Crystal, Space group, Case, observed, Theory, Electron affinity (EA) [eV]
VTeSe4, -, two-dimensional structure, -, r2SCAN, 5.06
triclinic ordered In0.25Ga0.75P0.25As0.75, P1, "(010) surface plane, slab thickness = 8.1 Å", -, optPBE-vdW, 4.05
cubic FeSeS, P213, "(001) surface plane, slab thickness = 5.5 Å", -, r2SCAN, 4.26
rhombohedral Na2ScO6I, R-3, "(11-20) surface plane, slab thickness = 8.2 Å", -, PBEsol, 5.55
rock salt tin(II) telluride, Fm-3m, "(11-20) surface plane, slab thickness = 8.9 Å", "SnTe (cubic, Fm-3m): electron affinity 4.5 eV (298 K)", LDA, 4.26
monoclinic PbSnO3 (lead metastannate), C2/m, "(110) surface plane, slab thickness = 12.7 Å", -, HSE06, 2.89
hexagonal FrYO2, P63/mmc, "(11-20) surface plane, slab thickness = 3.5 Å", -, PBEsol, 1.41
orthorhombic ordered Cs0.75Na0.25Te, Immm, "(010) surface plane, slab thickness = 6.5 Å", -, HSE06, 1.55
Sr2BiI, -, "film, in (11-20) orientation,, ≈10-Å-thick layer with the outermost Bi substituted by As, indices in the ordered crystal's lattice basis", -, HSE06, 2.15
orthorhombic YBO2Se, Cmc21, "(100) surface plane, slab thickness = 5.6 Å", -, PBEsol, 2.18
KMg2Cd2As3, R-3m, "(11-20) surface, 6.6 Å film", -, LDA, 4.00
perovskite lanthanum yttrium oxide, -, "(001) surface plane, slab thickness = 11.7 Å", -, HSE06, 1.45
rhombohedral ordered In0.4Al0.6P0.8Sb0.2, R3m, "(11-20) surface plane, slab thickness = 8.2 Å", -, sX-LDA, 4.19
trigonal HfTi2SiC4, P3m1, "(11-20) surface plane, slab thickness = 5.0 Å", -, r2SCAN, 3.29
InAl4Sb5, I-4m2, "(100) surface, 8.8 Å film", -, PBEsol, 4.16
monoclinic HfSn2S4Se2, C2/m, "two-dimensional structure, 3-layer slab", -, HSE06+D3(BJ), 5.37
HfZrSSe3, Cm, "sheet, 2 layers", -, SCAN, 5.15
rhombohedral Pb2O3 (lead sesquioxide), R-3, "(11-20) surface plane, slab thickness = 11.5 Å", -, PBEsol, 4.76
RbSr2TaO5, Immm, "(100) surface, 8.0 Å film", -, PBEsol, 1.14
Rb2P2MnS6, P21/c, "(010) surface, 18.3 Å film", -, HSE06, 1.82
RbCl3, P-1, "(100) surface, 11.0 Å film", -, EV93, 4.17
monoclinic MgB2F8, C2/m, "two-dimensional structure, 2-layer slab", -, HSE12s, 1.83
monoclinic Sr2NbN3, C2/c, "(001) surface plane, slab thickness = 12.5 Å", -, r2SCAN+SOC, 1.84
orthorhombic Na4TlI5, Immm, "(010) surface plane, slab thickness = 13.2 Å", -, HSE06, 1.89